Ga2AlAsSe3(10-1) surface (Cm, No. 8) by r2SCAN+rVV10 -> surface energy 0.67 J/m2
Ta2NbTe6 (C2/m) by r2SCAN+rVV10 -> ρ_calc 8.42 g/cm3, decomposition energy (negative if stable) -5 meV/atom, cohesive energy per atom 4.75 eV per atom, electronic density of states at the Fermi level N(EF) 0.36 per eV per atom
La4In (I4/m), (001) surface by r2SCAN -> work function Φ 2.86 eV
BiMgVO5 (P2_1/c, No. 14) by r2SCAN+U -> shear modulus 44 GPa, Young's modulus (Y) 111 GPa
BiMg2O4 (Fd-3m, No. 227) by r2SCAN -> maximum on-site magnetic moment 0.16 μ_B, saturation magnetization 0.00 T, FM stabilisation energy against the most favourable competing order -7 meV per magnetic atom
rock-salt MnO (Fm-3m) by HSE06 -> magnetic moment 0.00 Bohr magnetons per atom
Cu2SnTe2S (Cmc21), (001) surface by r2SCAN -> surface energy 0.24 J/m2
LaFe2Al2B (P4/mmm, No. 123) by r2SCAN -> ρ_calc 5.49 g/cm3, decomposition energy (negative if stable) 111 meV/atom, cohesive energy per atom 4.73 eV per atom, electronic density of states at the Fermi level N(EF) 0.37 per eV per atom